DFT results

With PBE, we obtain for ScTaCl8 in P2 (+6.75% shear strain between [010] and [100]) (remark: doubtful) a reciprocal of the direction-averaged inverse hole effective mass of 2.176 m_0.
Calculations on tetragonal Hf2 O6 Pb1 Sr1 in #99 with PBEsol (remark: doubtful) yield a reciprocal of the direction-averaged inverse hole effective mass of 1.903 m_0.
With PBEsol+D3(BJ), we obtain for cubic ordered AlSb0.25As0.75 in #215 a reciprocal of the direction-averaged inverse hole effective mass of 0.208 m_0, a Hill shear modulus of 36.22 GPa, a Young's modulus (Voigt–Reuss–Hill average) of 92.87 GPa, an elastic stiffness constant C11 of 103.3 GPa and an elastic stiffness constant C12 of 54.76 GPa.
With LDA, we obtain for orthorhombic ordered AlP0.25As0.75 in #25 (+1% biaxial strain in the (001) plane) a reciprocal of the direction-averaged inverse hole effective mass of 0.264 m_0.
With MS2, we obtain for SiGe in C2/c (at 1.5 GPa) a reciprocal of the direction-averaged inverse hole effective mass of 0.196 m_0.
With r²SCAN+rVV10, we obtain for MoSeS in C2/m (+1% biaxial strain in the (100) plane) a reciprocal of the direction-averaged inverse hole effective mass of 0.776 m_0.
Calculations on monoclinic Ge1 La2 O7 Si1 in #8 (on the lattice of In2GeSiO7) with optB88-vdW (remark: doubtful) yield a reciprocal of the direction-averaged inverse hole effective mass of 2.546 m_0.
Calculations on monoclinic Cr1 Mo1 O6 in #6 with PBE+D3(BJ) (remark: doubtful) yield a reciprocal of the direction-averaged inverse hole effective mass of 2.213 m_0.